Simulation summary

When hexagonal CsXeF<sub>3</sub> (P6<sub>3</sub>/mmc, no. 194) is calculated with r2SCANh, the enthalpy of formation is -1.40 eV atom⁻¹.